Calculated properties

At the HSE06 on r2SCAN geometries level, a Zn atom (bonded to 4 O; 3.84 Å from the defect) at interstitial H (charge -1; as a hydroxyl; nearest metals Ga at 2.5 Å, In at 2.7 Å, Zn at 3.0 Å, In at 3.4 Å and In at 3.5 Å) in InGaZnO₄ quenched into the amorphous state at 270 K ps⁻¹ (remark: such values missed their lab check; a learned potential made the glass; it may ionize in a larger cell; metals trap two of the electrons, and in HSE06 such forms are almost never as stable as charge +1) shows a quadrupole coupling C_Q of ⁶⁷Zn of -22.8 MHz.